Ta₃NbRu₄ in I4/mmm, tetragonal, -0.8% [110] uniaxial strain by GGA-PBEsol => average DOS within approximately ±0.2 eV of the Fermi level 0.798 states/eV per atom, strain energy 1.025 meV per atom, uniaxial tensile stress (negative in compression) -2.671 GPa